Computed values

Compound  Space group  System  Functional  Remark  Result
Cs2AlGaF8  I4/mmm, #139  -  PET-MAD-S 1.6+D3(BJ) (machine-learned potential)  -  bulk elastic modulus 60 GPa
CaYC4  Cmmm, #65  +1% uniaxial deformation along [001]  PBEsol  without LO-TO splitting  highest-frequency Γ mode without LO–TO splitting 1773 cm⁻¹